Calculated properties

At the r²SCAN+rVV10 level, the band of the Si-O stretch of O bonded to Hf and Si (mixed with the Hf-O stretch of O bonded to Hf and Si; one mode per cell) at the reacting site before the step O-HfCl3* + iPrOH → O-HfCl2(OiPr)* + HCl (earlier: HfCl4 binds at O-H and loses Cl as HCl) on (101)-oriented alpha-cristobalite SiO2 with 4.9 Q3 Si-OH surface sites per nm² (1.6 nm² cell) (remark: not checked against measurements) shows an out-of-plane IR intensity per cell of 360 km/mol.